## Be2(NO2)F5 (space group C2)
the Bethe-Salpeter equation for an X-ray absorption spectrum (on r2SCAN's bands) results
N K-edge XANES first-peak cross section (BSE): 15.181 Mb

## (NO2)BrF4 (space group C2/m)
the Bethe-Salpeter equation for an X-ray absorption spectrum (on r2SCAN's bands) results
N K-edge XANES first-peak cross section (BSE): 15.381 Mb

## (NF4)(HF2) (space group I-4m2)
the Bethe-Salpeter equation for an X-ray absorption spectrum (on r2SCAN's bands) results
N K-edge XANES first-peak cross section (BSE): 30.464 Mb

## CH3NH3F (space group R3m)
the Bethe-Salpeter equation for an X-ray absorption spectrum (on r2SCAN's bands) results
N K-edge XANES first-peak cross section (BSE): 3.909 Mb

## (NO2)BrF6 (space group P1)
the Bethe-Salpeter equation for an X-ray absorption spectrum (on r2SCAN's bands) results
N K-edge XANES first-peak cross section (BSE): 9.261 Mb

## CNOF5 (space group Cm)
the Bethe-Salpeter equation for an X-ray absorption spectrum (on r2SCAN's bands) results
N K-edge XANES first-peak cross section (BSE): 8.187 Mb

## (H3O)NO3 (space group R3)
the Bethe-Salpeter equation for an X-ray absorption spectrum (on r2SCAN's bands) results
N K-edge XANES first-peak cross section (BSE): 7.301 Mb

## (NF3)(CF4) (space group R3m)
the Bethe-Salpeter equation for an X-ray absorption spectrum (on r2SCAN's bands) results
N K-edge XANES first-peak cross section (BSE): 26.16 Mb

## (NOF2)(BF4) (space group Cm)
the Bethe-Salpeter equation for an X-ray absorption spectrum (on r2SCAN's bands) results
N K-edge XANES first-peak cross section (BSE): 6.925 Mb

## (NO2)BF4 (space group I-4)
the Bethe-Salpeter equation for an X-ray absorption spectrum (on r2SCAN's bands) results
N K-edge XANES first-peak cross section (BSE): 15.25 Mb